Compound & Space group & Case & Theory & Remark & Result \\
\hline
Co$_{3}$Ni$_{4}$Pd & Pm & aluminum-for-cobalt substitution (Al$_{Co}$) (next to 6 Co, 5 Ni and 1 Pd), 1 out of 12 & PBEsol & - & density of states N(E) averaged over approximately E$_{F}$ ± 0.4 eV 1.198 states/eV per atom; spin polarization near E$_{F}$ -65.91 %; total magnetization of the cell 29.1 μ_B; maximum local spin moment 1.800 μ_B \\
rubidium metaarsenite & Pbcm & neutral rubidium vacancy (V$_{Rb}$), 32-atom host supercell & PBEsol & - & computed largest E$_{g}$ near the Fermi energy 3.733 eV; computed E$_{gap}$ (HOMO-LUMO) 0.000 eV \\
BaO$_{4}$Pb$_{3}$ & Pm & - & HSE06+D3 & - & electron band mass 0.44 mₑ \\
GaIn$_{2}$N$_{3}$ & R3 & silicon-for-gallium substitution (Si$_{Ga}$) (site 2 of 2), 1 out of 8 & HSE06 & - & computed largest E$_{g}$ near the Fermi energy 1.116 eV; computed E$_{gap}$ (HOMO-LUMO) 0.000 eV \\
Bi$_{2}$InSbTe$_{6}$ & - & (010) slab, ~10 Å thick, indexed on the ordered crystal's axes, outermost Sb replaced by Sc & PBEsol & - & work function 4.1 eV \\
GeNiV(010) slab & Pnma & film thickness 7.2 Å & r2SCAN & doubtful & computed bandgap energy 0.0 eV \\
O$_{8}$SnZr$_{3}$ & P$\bar{4}$3m & - & r²SCAN+rVV10 & - & computed largest E$_{g}$ near the Fermi energy 4.640 eV; computed E$_{gap}$ (HOMO-LUMO) 4.640 eV \\
Pd$_{2}$Sb & Cc & arsenic-for-antimony substitution (As$_{Sb}$) (9-fold site), 1 out of 12 & r2SCAN & - & density of states N(E) averaged over approximately E$_{F}$ ± 0.4 eV 0.291 states/eV per atom \\
Mo$_{2}$TaW$_{5}$ & Pbam & neutral tungsten vacancy (V$_{W}$) (site 3 of 3), 32-atom host supercell & r2SCAN & - & mean outward relaxation of the nearest neighbours around the defect -0.032 Å; largest host-atom relaxation distance 0.059 Å \\
Mo$_{7}$Nb$_{9}$ & Pm$\bar{3}$m & tantalum-for-niobium substitution (Ta$_{Nb}$) (next to 8 Nb), 1 out of 18 & r2SCAN & - & ΔE$_{sub}$ 0.0 eV \\
Ag$_{2}$Ta$_{3}$(110) slab & I4/mmm & film thickness 4.7 Å & PBEsol & doubtful & density of states N(E) averaged over approximately E$_{F}$ ± 0.2 eV 0.745 states/eV per atom \\
Bi$_{4}$MgRh$_{2}$ & R$\bar{3}$m & - & PBEsol & - & density of states N(E) averaged over approximately E$_{F}$ ± 0.2 eV 0.484 states/eV per atom; arithmetic mean of the Voigt and Reuss shear moduli 22.97 GPa; modulus of elasticity (Hill average) 62.75 GPa; elastic stiffness constant C$_{11}$ 107.9 GPa; elastic stiffness constant C$_{12}$ 71.19 GPa; elastic stiffness constant C$_{13}$ 63.57 GPa \\
Al$_{6}$SrZn$_{2}$ & P4/mmm & potassium-for-strontium substitution (K$_{Sr}$), 1 out of 4 & WC & doubtful: it includes the strain energy of another functional's geometry & ΔE$_{sub}$ 1.6 eV \\
AgO$_{8}$P$_{3}$ & C2/m & - & r2SCAN & - & electron band mass 0.55 mₑ \\
Au$_{2}$CuPbTe$_{4}$ & Fmm2 & - & HSEsol & - & computed bandgap energy 0.0 eV \\
FeAl6 & Cmcm & Ni substituting for Al (site 3 of 3), 1 in 24 & PBEsol+DMFT & - & largest long-lived d-shell local moment in the paramagnetic state 0.105 μ_B; maximum instantaneous local moment of a d shell 1.634 μ_B \\